Calculated properties

Ni2HfO4 (P4/nmm) | r²SCAN+U | V/N 9.8 Å³ per atom
Pa2W3Si4 (protactinium tungsten silicide) (No. 14) | DFT (r2SCAN) | V/N 16.9 Å³ per atom
BaSn2O5 (barium tin oxide) (No. 166) | DFT (r2SCAN) | V/N 13.6 Å³ per atom
Bi3S5 (bismuth sulfide) (No. 1) | r²SCAN+rVV10 | V/N 25.1 Å³ per atom